Computed values

| Crystal | Case | Theory | Remark | Transition-state energy (relative to the separated reactants) [eV] | Reaction energy (from the separated reactants to the adsorbed products) [eV] | Reaction energy (from the separated reactants to the separated products) [eV] |
|---|---|---|---|---|---|---|
| methylated amorphous SiO₂ with 2.8 Si-CH₃/nm² and 1.4 OH/nm² (model of SiOCH) | reaction O-H* + Ir(acac)3 → O-Ir(acac)2* + Hacac (Ir(acac)3 = tris(acetylacetonato)iridium) at a full inhibitor layer of (dimethylamino)trimethylsilane (bound by SiMe3(NMe2) + H* → SiC3H9* + C2H7N; 0.7 per nm²), in-plane cell area 1.45 nm² | r2SCAN+rVV10 | not checked against measurements; one patch of a glass that a learned potential made; the slab may have a lower form | 1.46 | 0.63 | 2.38 |